crystal & symmetry & case & theory & density of states within about 0.4 eV of the Fermi energy [states/eV per atom] \\
\hline
Pt5Zn6 & Immm & neutral O interstitial, 33-atom cell & HSE06 & 0.198 \\